First-principles data

We ran isotropic Eliashberg theory in r2SCAN on W3CoB3 in No. 63 and found that its r2SCAN superconducting transition temperature from isotropic Eliashberg theory is 0.2 K.
When Ca3Al4Si6 in No. 164 is calculated with isotropic Eliashberg theory in r2SCAN, the r2SCAN superconducting transition temperature from isotropic Eliashberg theory is 0.0 K.
When ScNbGaC in No. 186 is calculated with isotropic Eliashberg theory in r2SCAN, the r2SCAN superconducting transition temperature from isotropic Eliashberg theory is 0.0 K.
When Hf3ZrN4 in R-3m is calculated with isotropic Eliashberg theory in r2SCAN, the r2SCAN superconducting transition temperature from isotropic Eliashberg theory is 12.2 K.
We ran isotropic Eliashberg theory in r2SCAN on Ho5S4 in R-3m and found that its r2SCAN superconducting transition temperature from isotropic Eliashberg theory is 1.9 K.
When Sr3Sn5 in No. 63 is calculated with isotropic Eliashberg theory in r2SCAN, the r2SCAN superconducting transition temperature from isotropic Eliashberg theory is 1.0 K.
We ran isotropic Eliashberg theory in r2SCAN on Dy2Pd2Ga in C2/c and found that its r2SCAN superconducting transition temperature from isotropic Eliashberg theory is 0.6 K.
We ran isotropic Eliashberg theory in r2SCAN on Ni7Sn8 in No. 10 and found that its r2SCAN superconducting transition temperature from isotropic Eliashberg theory is 0.0 K.
We ran isotropic Eliashberg theory in r2SCAN on HfZr2Ge2 in No. 127 and found that its r2SCAN superconducting transition temperature from isotropic Eliashberg theory is 0.5 K.
We ran isotropic Eliashberg theory in r2SCAN on HfZr4N in No. 15 and found that its r2SCAN superconducting transition temperature from isotropic Eliashberg theory is 0.2 K.
In experiments on TiN (Fm-3m), the superconducting temperature is 4.8 K (fcc). When rock-salt TiN in Fm-3m is calculated with isotropic Eliashberg theory in r2SCAN, the r2SCAN superconducting transition temperature from isotropic Eliashberg theory is 11.6 K.